Calculated properties

With rSCAN, we obtain for YWN3 in C2/c (at 7.5 GPa) a calculated band gap E_g of 2.72 eV.

Calculations on WSn2 in Fddd, orthorhombic (keeping the CrSn2 lattice) with HSE06 yield a calculated band gap E_g of 0.00 eV.

With r2SCAN, we obtain for MnRhNiGa in Pmmm, orthorhombic a DOS within ~0.2 eV of E_F of 0.333 states/eV per atom, an average v_F of 4.902 10⁵ m/s, a spin polarization near the Fermi level of 8.09 %, a G_Hill of 61.38 GPa, a modulus of elasticity (Hill average) of 165.1 GPa and a maximum local spin moment of 3.918 μ_B.

Calculations on Cr3Si-type Mo3Pt (biaxially strained by +2% in the (001) plane) with r2SCAN yield a calculated density of 12.56 g/cm3, a mean NN distance of 2.569 Å, a shortest Mo–neighbor distance in the first coordination shell of 2.464 Å, a maximum distance from Mo to its first-shell neighbors of 3.107 Å and an out-of-plane strain normal to (001) of -1.252 %.